* CuNb₂S₆ [C2/m]: r2SCAN+rVV10 electrons per atom (filled shells, Cu 3d) 9.4, band centre from the Fermi level (filled shells, Cu 3d) -3.94 eV, electrons per atom (filled shells, Nb 4d) 3.9, electrons per atom (filled shells, S 3p) 4.4, band centre from the Fermi level (filled shells, S 3p) -3.39 eV
* ScNi5In7 [Imm2]: r²SCAN states at the Fermi level 0.58 per eV per atom
* C₉H₂₅NOPbSi₂ [P-1]: r2SCAN+rVV10 shifted to the HSE06 gap onset of direct absorption at 1 per μm 4.47 eV, computed onset above band gap 0.07 eV, onset of direct absorption at 10 per μm 4.52 eV, direct absorption at 589 nm 0.00 per μm, efficiency of an ideal solar cell 0.5 μm thick by direct absorption 0.0 %
* CaAg₂PuS₄ [I-4m2]: r²SCAN states at the Fermi level per eV per atom of its element (Ag 4d) 0.11, states at the Fermi level per eV per atom of its element (Ca 3d) 0.018, states at the Fermi level per eV per atom of its element (Pu 6d) 0.030, states at the Fermi level per eV per atom of its element (Pu 5f) 2.42, states at the Fermi level per eV per atom of its element (S 3p) 0.15
* Tl2BaSe2 [R-3m]: r2SCAN+rVV10 hole mass (in the ab plane) 0.41 m_e, hole mass (along c) 0.39 m_e
* YIr₂AlB [Cmcm]: r²SCAN plasma frequency 3.45 eV, rms Fermi velocity 4.39 ×10⁵ m/s, resistivity times mean free path 19.7 ×10⁻¹⁶ Ω m², lowest plasma frequency 2.65 eV, highest plasma frequency 3.80 eV, resistivity times mean free path along best axis 16.0 ×10⁻¹⁶ Ω m²
* NaSrScCl₆ [P-31c]: r2SCAN+rVV10 quadrupole coupling size (Sr) 26.0 MHz, highest NQR line (Sr) 4.34 MHz, field gradient Vzz (Sc) 0.061 ×10²¹ V/m², field gradient's asymmetry (Sc) 0.00, quadrupole coupling size (Sc) 0.326 MHz, highest NQR line (Sc) 0.070 MHz
* Ag₂Cu₃Cl₈ [P-1]: r²SCAN hole mass (at 11° from the normal to the ac plane) 0.98 m_e, hole mass (at 10° from a) 2.4 m_e
* CrV₃O₉ [C2/c]: r2SCAN+U computed least direct gap 2.07 eV
* Rb2K2HgSb2 [R-3m]: r2SCAN+rVV10 shifted to the HSE06 gap refractive index at 589 nm (across c) 2.58, refractive index at 589 nm (along c) 4.31
* Ho₅Ge₃C [P6₃/mcm]: r²SCAN volume 21.9 Å³ per atom
* La2Pt4Al3Si [P-4m2]: r²SCAN (remark: elastically unstable) density 10.1 g/cm³
* NaBa₂TcH₆ [Fm-3m]: r²SCAN electrons per atom (filled shells, Ba 5p) 6.0, band centre from the valence band top (filled shells, Ba 5p) -13.42 eV, electrons per atom (filled shells, Tc 4d) 6.7, band centre from the valence band top (filled shells, Tc 4d) -0.91 eV, electrons per atom (filled shells, H 1s) 1.4, band centre from the valence band top (filled shells, H 1s) -3.96 eV
* Hg₂OsF₈ [P-1], 189Os Mössbauer spectrum: r²SCAN isomer shift against a source of ¹⁸⁹Ir (Os) 1.13 mm/s
* C₁₀H₈Br₂CdN₂ [C2/c]: r2SCAN+rVV10 field gradient Vzz (N) -7.51 ×10²¹ V/m², field gradient's asymmetry (N) 0.15, quadrupole coupling size (N) 3.71 MHz, highest NQR line (N) 2.92 MHz, field gradient Vzz (Cd) 8.70 ×10²¹ V/m², field gradient's asymmetry (Cd) 0.54
* BaMgAu2In [I-4m2]: r²SCAN wavelength (dip in reflectance) 480 nm, reflectance (dip in reflectance) 45 %
* Na₃Sc₂InSe₆ [C2/m]: r2SCAN shifted to the HSE06 gap computed onset above band gap 0.37 eV, onset of direct absorption at 10 per μm 2.61 eV, direct absorption at 589 nm 0.00 per μm, efficiency of an ideal solar cell 0.5 μm thick by direct absorption 11.9 %
* NH₄VO(PO₄)·H₂O [P2₁]: r2SCAN+U+rVV10 field gradient Vzz (N) 1.47 ×10²¹ V/m², field gradient's asymmetry (N) 0.39, quadrupole coupling size (N) 0.725 MHz, highest NQR line (N) 0.615 MHz, field gradient Vzz (V) 6.49 ×10²¹ V/m², field gradient's asymmetry (V) 0.34
* Ca₄Ni₃In₁₆ [P4/mmm]: r²SCAN (remark: metallic, and in good metals electrons carry most of the heat) bulk over shear modulus 1.99, longitudinal sound speed 3.76 km/s, transverse sound speed 2.06 km/s, mean sound speed 2.30 km/s, Debye temperature 240 K, minimum lattice thermal conductivity 0.54 W/(m K)
* ZnFe₃O(PO₄)₃ [P2₁/m]: r2SCAN+U magnetisation 0.25 T
* Zn₇Al₅ [C2/m]: r²SCAN reflectance (450 nm) 87 %, reflectance (550 nm) 88 %, reflectance (633 nm) 87 %, reflectance (650 nm) 87 %
* Li4CuPu3S8 [R-3m]: r²SCAN mean Bader charge (Li) 0.91 e, mean Bader charge (Cu) 0.71 e, mean Bader charge (Pu) 1.88 e, mean Bader charge (S) -1.25 e
* RbTlAgF₆ [C2]: r²SCAN nearest neighbours (Ag–F) 2.11 Å, nearest neighbours (Tl–F) 2.11 Å, nearest neighbours (Rb–F) 2.81 Å
* CoRhPd [Cmcm]: r²SCAN log moment slope with log volume 0.49, hydrostatic bulk modulus 205 GPa